First-principles data

When trigonal Mo2SSe3 (P-3m1, No. 164) (P-3m1 ordering, 20% unlike pairs) is calculated with PET-OMAD-S (machine-learned potential) (remark: doubtful: it includes the strain energy of another functional's geometry), the total-energy difference E − E(ordered P-6m2) is -2.853 meV atom⁻¹.